With r2SCAN+rVV10, we obtain for a Se dopant on an O site (Se_O) (4-fold site) in La2 Mo1 O6 [No. 142] (1 in 24) a substitution energy of 5.24 eV. Calculations on H6 Mn1 Na1 Rb2(11-20) [No. 164] (11.9 Å film) with revTPSS yield a largest spin moment on one atom of 2.099 μB. Calculations on a neutral missing Te atom (v_Te) (site 1 of 2) in As3 Sb1 Te4 Y8 [No. 166] (32-atom cell) with MS-B86bl yield a density of states within about 0.4 eV of the Fermi level of 0.392 states/eV per atom. With rVV10+SOC, we obtain for MnSnS4 [P2/m] a density of states within about 0.2 eV of the Fermi level of 0.176 states/eV per atom, a largest spin moment on one atom of 2.858 μB and a largest orbital moment on one atom, in size of 0.002 μB. Calculations on ZrPtSe4 [C2/m] with rVV10 yield a theoretical smallest direct gap of 0.460 eV. Calculations on neutral antisite Pt on the Si sublattice (Pt_Si) (9-fold site) in Ni1 Pt2 Si4 [No. 166] (28-atom cell) with DFT-r2SCAN yield a mean outward shift of the defect site's first shell of neighbours of 0.020 Å and a largest shift of a host atom of 0.249 Å. With DFT-r2SCAN, we obtain for a neutral Ca vacancy in Ca2Ga7Ge [P-4m2] (30-atom cell, from the pure elements) (remark: doubtful) a defect formation energy of 2.21 eV. With MACE-MPA-0 (machine-learned potential), we obtain for a neutral missing Pb atom (v_Pb) (site 2 of 3) in Mg1 Pb6 S7 [No. 2] (28-atom cell, from the pure elements) a defect formation energy of 1.49 eV.